Simulation summary

Calculations on LaMnCoP2 in I-4m2 with DFT (PBEsol) yield an elastic constant C33 of 127.9 GPa, an elastic constant C44 of 88.77 GPa, an isotropic Poisson ratio (VRH) of 0.245, a polycrystalline longitudinal sound velocity of 5.926 km s⁻¹, a polycrystalline transverse sound velocity of 3.442 km s⁻¹ and a Debye temperature ΘD from the average sound velocity of 456.6 K.